DFT results

r2SCAN+rVV10 run on a-MgSiO3, one H2 molecule, most favorable site in one cell, center to nearest glass atom 2.36 Å before insertion, shortest contact after insertion 2.32 Å for H–O, no thermal motion (remark: a learned potential made the glass) finished: molecular Bader charge = -0.02 e, molecular bond length d = 0.750 Å, Δr_max of the host atoms = 0.08 Å, deformation energy of the glass = 0.03 eV
ωB97M-V//ωB97X-D3(BJ) run on dissociative ionization of gaseous TiCl2Br2 into TiCl2Br + Br⁺ + 2 e⁻ by electron impact (remark: not checked against measurements; unsure, as CCSD(T) disagrees) finished: Eth (thermochemical, 0 K) = 14.55 eV
LAK + Landauer transport run on CsCl-type NiAl Σ3 (112)[1-10] symmetric tilt boundary with Cl replacing Ni, solute coverage of 2.49 nm⁻² (remark: the same calculation in r2SCAN missed its lab check on pure metals' clean boundaries; the solute changed the boundary's structure) finished: increase in resistance-area product over the clean boundary = 0.52 fΩ m², area-normalized resistance = 0.826 fΩ m², mean electron reflection probability = 46.3 %, Landauer G/A = 0.5609 ×10¹⁵ S/m²
r2SCAN-D4//PBE0-D3(BJ) run on gas-phase reaction YCp2Et → YCp2 + Et (remark: not checked against measurements) finished: DH_298 (bond dissociation enthalpy) = 258.7 kJ/mol
r2SCAN+rVV10 run on model SiOCH: methylated a-SiO2, 2.8 Si-CH3 nm⁻², 1.4 OH nm⁻², reaction O-H* + RuCpEt(CO)2 → O-RuEt(CO)2* + CpH (RuCpEt(CO)2 = dicarbonyl(cyclopentadienyl)(ethyl)ruthenium) at a full inhibitor layer of acetic acid (bound by AcOH + OH* → C2H3O2* + H2O; 0.7 per nm²), surface cell area 1.45 nm² (remark: not checked against measurements; one patch of a glass that a learned potential made; the slab may have a lower form) finished: TS energy relative to separated reactants = 1.18 eV, Ea from the adsorbed state = 1.78 eV, ETS(inhibited) − ETS(uninhibited), each at its best site = 0.66 eV, reaction energy with the products still adsorbed, referenced to the separated reactants = 0.91 eV, energy of the separated products relative to the separated reactants = 1.95 eV
PBEsol with a finer k-mesh on r2SCAN+rVV10 geometries run on short-circuited TiN(111)/Pca2_1-HfO2(001)/TiN(111) heterostructure with each electrode terminated by its Ti plane, 6 cation monolayers, rocksalt TiN epitaxially strained to the ferroelectric, atomically sharp interfaces, monodomain, P referenced to the Fm-3m fluorite phase (remark: the same calculation in r2SCAN+rVV10 missed its lab check; the film is so thin that its interfaces distort its middle; includes any change in the interface's bonding) finished: ΔφBn on switching P from pointing toward the electrode to pointing away from it = -0.09 eV
harmonic transition-state theory on r2SCAN+rVV10//rev-vdW-DF2 run on reaction SiH2SiH2* → 2 SiH2* on Si-terminated MnP-type RhSi(011) (axes b < a < c) (remark: the same calculation in rev-vdW-DF2 missed its lab check on barriers) finished: decadic logarithm of the forward rate coefficient in s⁻¹ at 200 °C = 7.4, decadic logarithm of the forward rate coefficient in s⁻¹ at 300 °C = 8.5, decadic logarithm of the forward rate coefficient in s⁻¹ at 400 °C = 9.2, 300 °C reverse rate constant per site at unit coverages, log10(k/s⁻¹) = 5.4
HSE06-D3(BJ)//r2SCAN+rVV10 run on H-terminated Si0.5Ge0.5(100)-(2×1) with one H per dimer atom, etch step (*Ge)(*GeH)(*Si)Si(OH) + H2O(g) + H2O(g) → (*Ge)(*GeH)Si(OH)2 + *SiH + H2O(g) (H2O breaking the Si-Si back bond, with a second H2O as the proton's relay), central Si, starting bonds to O/Si/Ge/Ge = 1.66/2.36/2.41/2.47 Å, dissociation of the 2.36 Å bond, 1.22 nm² per cell (remark: r2SCAN+rVV10 missed its lab check on barriers; one random arrangement of the alloy) finished: energy barrier from the adsorbed reactants to the transition state = 1.62 eV, barrier height relative to the separated reactants = 0.72 eV, ΔE‡_rev (adsorbed products → TS) = 1.44 eV